DFT results

TaCuGe (space group Pnma), neutral missing germanium atom, 24-atom supercell, referenced to the pure elements
functional: DFT-LDA
remark: doubtful: it includes the strain energy of another functional's geometry
ΔE_f: 2.62 eV

BaH4O3 (space group Pmc21), neutral missing oxygen atom (4-fold site), 32-atom supercell, referenced to the pure elements
functional: r²SCAN
ΔE_f: 3.75 eV

TaRuCoZn (space group F-43m), neutral missing ruthenium atom, 32-atom supercell, referenced to the pure elements
functional: OFR2
remark: doubtful: it includes the strain energy of another functional's geometry
ΔE_f: 1.80 eV

MgTiRh4Zn2 (space group P4/mmm), neutral Zn vacancy (site 2 of 2), 32-atom cell, from the pure elements
functional: r²SCAN
ΔE_f: 3.08 eV